r²SCAN + T-matrix and Boltzmann transport run on 3C-SiC, Cl_C defect, q = +1, n_def = 1 × 10²⁰ cm⁻³, no scattering by free carriers (remark: this method missed its lab check on dopants that give free carriers; the defect's scattering is probably a little low) finished: average phonon-defect scattering rate at 2 THz = 0.27 ns⁻¹, average phonon-defect scattering rate at 3 THz = 2.0 ns⁻¹, average phonon-defect scattering rate at 4 THz = 13 ns⁻¹, average phonon-defect scattering rate at 6 THz = 310 ns⁻¹, average phonon-defect scattering rate at 8 THz = 130 ns⁻¹, average phonon-defect scattering rate at 12 THz = 110 ns⁻¹
optB88-vdW//rev-vdW-DF2 run on the reaction CCCHCHCC* → CCHCHCC* + C* on Mo(111) (remark: not checked against measurements) finished: reaction energy with each species adsorbed separately = 0.61 eV
r2SCAN run on ZrN (space group Fm-3m), Co_Zr defect (remark: not checked against measurements) finished: solution energy of Co relative to bulk Co and bulk Zr = 3.49 eV
HSE06-D3(BJ)//r²SCAN+rVV10 run on Si0.5Ge0.5(100)(2×1) with one H per dimer atom, etch step (*Si)2(*SiH)GeH + F2(g) → (*Si)(*SiH)GeHF + *SiF (F2 breaking the Ge-Si back bond), initial Ge site coordination: 1 H at 1.54 Å + 3 Si at 2.40/2.41/2.44 Å, A_cell = 1.22 nm² (remark: not checked against measurements; one random arrangement of the alloy) finished: reaction energy relative to the separated reactants = -5.92 eV
HSE06 run on ordered Hf0.5Zr0.5O2 (space group Pc), Ti_Hf defect, polar orthorhombic phase, Hf and Zr in alternate (001) planes, charge -2, spin 1, about C1 symmetry, nucleus: O with 2 Zr at 2.03 to 2.17 Å and 1 Hf at 2.10 Å, 3.59 Å from the atom with the most spin finished: p-projected spin magnetization within the atom's PAW sphere = 0.004 electrons
r²SCAN on r²SCAN+rVV10 geometries run on amorphous sp²-bonded BN, reaction B-N + H2 → B-H + H-N of one molecule with one B-N bond, mean over 3 typical bonds (remark: barely checked against measurements; the glass is a bond-switching model; probably about 0.2 eV too low, to judge by coupled cluster on molecules; at some sites the attacked bond doesn't fully break) finished: E_TS (vs. free gas + empty glass) = 2.04 eV, activation energy E_a from the lowest-energy pre-reaction state at the bond = 1.58 eV
ωB97M-V//ωB97X-D3(BJ) run on gas-phase EI fragmentation C2F3Cl + e⁻ → [CFClCF]⁺ + F + 2e⁻, parent molecule: chlorotrifluoroethylene (remark: a ground state's spin is unsure) finished: thermochemical threshold E_th(0 K) = 15.09 eV
r²SCAN+rVV10 run on β-phase Si3N4(0001) with surface group densities of 6.0 nm⁻² (NH2) and 6.0 nm⁻² (NH), reaction N-SiH2(NEt2)* + H → N-SiH2* + HNEt2 (ligand's removal by a hydrogen atom; following N-H* + SiH2(NEt2)2 → N-SiH2(NEt2)* + HNEt2; the grafted Si is bonded to one NH of the surface), 1.50 nm² supercell finished: ZPE(adsorbed state before reaction) − ZPE(separated reactants) = 0.02 eV, change in the reaction energy on including ZPE, for separated reactants going to separated products = 0.22 eV
r2SCAN run on SiO2 (space group P3121), α-quartz structure, in shear on (10-11) along [-12-10], other stresses relaxed (remark: the indices depend on the axes' setting, which may be turned 180° about c from the usual one) finished: stored elastic energy under 36.4% shear deformation = 312.2 meV/atom, stored elastic energy under 38.5% shear deformation = 350.4 meV/atom, stored elastic energy under 42% shear deformation = 424.9 meV/atom
PBEsol run on OH/H-terminated Ge(100)-(2×1) (one of each per dimer, all OH on the same side of the dimer row), band of the antisymmetric Hf-N stretch of N bonded to two C and Hf (mixed with the rock of CH3 bonded to N; one mode per cell) at the reacting site after the step O-H* + Hf(NMe2)4 → O-Hf(NMe2)3* + HNMe2, 1.3 nm² surface cell (remark: not checked against measurements; the product may have lower forms) finished: infrared intensity I_⊥ (per cell, field perpendicular to the surface plane) = 1.5 km/mol
r²SCAN+rVV10 run on Zr impurity at the coincidence-matched Cu(111)/bilayer-graphene heterointerface, interfacial area of 0.66 nm² per solute, 12:13 surface-cell matching, rotated 16.1°, strains of -1.5% and -1.5% applied to the graphene (remark: the same calculation in r2SCAN missed its lab check; an idealized interface, with no sites tried inside the graphene) finished: Rice-Wang strengthening energy per solute atom (negative if embrittling) with the solute on the graphene fracture surface = 4.92 eV, change in the work of separation per area (solute on the graphene fracture surface) = 1.20 J/m²
HSE06 ΔSCF run on polar-oriented GaN with Si3N4 overlayers, Ga atom (bonded to 3 N at 1.98 to 2.01 Å and 1 Si at 2.52 Å; 0.0 Å from the defect's centre; 0.5 Å into the GaN from the interface at the Ga face (0001) of GaN) at a Ga dangling bond (backed by three N) (charge -1; 0.5 Å into the GaN from the interface at the Ga face (0001) of GaN) in a stack (remark: atoms' shifts narrowly missed their lab check; one small model of the interface; the defect has rebonded away from its first site) finished: Ga 2p BE shift (reference: mean line position inside defect-free GaN) = -0.50 eV
r²SCAN-D4//PBE0-D3(BJ) run on the gas-phase reaction Sc(OiPr)3 → ScH(OiPr)2 + Me2CO (remark: not checked against measurements; the saddle lies below the separated products; a lower saddle may have been missed) finished: enthalpy of activation, ΔH‡, at T = 298 K for one step = 119.6 kJ/mol
ωB97M-V//ωB97X-D3(BJ) run on electron-impact fragmentation of TaCl3I gas into the cation TaCl2I⁺ and the atomic anion Cl⁻ (remark: not checked against measurements) finished: thermochemical threshold E_th(0 K) = 8.26 eV
ωB97M-V//r²SCAN+rVV10 run on (100) surface of HfF4, reaction Hf(C2H5)4* → Hf vacancy + Hf(C2H5)4(g) at a top Hf atom (originally bonded to 6 F), 1.52 nm² supercell (remark: not checked against measurements) finished: ΔE_des of the etch product = 1.26 eV
ωB97M(2) with measured sublimation enthalpies and rev-vdW-DF2's formation energy of the solid run on overall reaction 2 Ru(CO)5(g) + 9 SiH2Cl2(g) → Ru2Si3(s) + 6 SiHCl3(g) + 10 CO(g) + 6 H2(g) (remark: the same calculation in ωB97M-V missed its lab check) finished: change in enthalpy on reaction, ΔH, at 298 K = 0.82 eV